Simulation summary

When HfTa₂C₃ in #164 is calculated with rSCAN (remark: doubtful: it includes the strain energy of another functional's geometry), the E_f is -0.9 eV/atom.

We ran GGA-PBEsol on GaScO3 in R3c and found that its E_f is -2.8 eV/atom.

We ran GGA-PBE on Sc₃PbC in #221 and found that its E_f is -0.7 eV/atom.

We ran rev-vdW-DF2 on NaBiNH in #160 and found that its E_f is 0.1 eV/atom.